## monoclinic (P21/c) ZrO2 with Mg on 3.12% of the cation sites and compensating vacancies on 1.56% of the O sites, clamped to the polar phase's (001) plane at +1% biaxial strain, in its own lowest orientation, one quasi-random Zr31MgO63 cell
r²SCAN+rVV10 results
mean atomic charge of Mg from Bader analysis: 1.77 e
mean atomic charge of Zr from Bader analysis: 2.68 e
mean atomic charge of O from Bader analysis: -1.35 e